First-principles data

Crystal	Case	Method	Remark	Segregation energy from its most stable form, which pushes one Co off its site into an interstice, in bulk CoSi2 (negative if bound) (most stable site) [eV]
C_i at the CoSi2(111)/Ti(0001) CSL interface (Si-terminated CoSi2)	solute coverage 1 atom per 0.86 nm², 7:12 coincidence cell, 10.9° rotation, Ti strained -2.2% and -2.2%	r²SCAN	not checked against measurements; an idealized interface, with no sites tried inside the Ti; the partner has distorted; it's nearly two separate defects in one place; it has slipped into the other material's first layer; the host has moments that may be an artifact; the interface was relaxed in a higher electronic state	-4.46
interstitial B at the Si-terminated CoSi2(111)/Si-terminated 3C-SiC(111) coincidence interface	solute coverage 1 atom per 1.10 nm², 9:13 coincidence cell, 13.9° rotation, SiC strained 1.5% and 1.5%	r²SCAN	not checked against measurements; an idealized interface, with no sites tried inside the SiC; it's nearly two separate defects in one place	-1.41
interstitial F in the coincidence interface between N-terminated WC-type TaN(0001) and Si-terminated CoSi2(111)	solute coverage 1 atom per 0.86 nm², 7:12 coincidence cell, 10.9° rotation, TaN strained -2.2% and -2.2%	RPBE	not checked against measurements; an idealized interface, with no sites tried inside the TaN; a lower structure may exist; the clean interface may be only metastable	-1.85